Simulation summary

r2SCAN+rVV10 run on Pm3̄n Nb₃Ge(100) grown on P4₂/nmc ZrO₂(001) (remark: this method failed a lab check: work of separation) finished: work of separation = 2.40 J m⁻²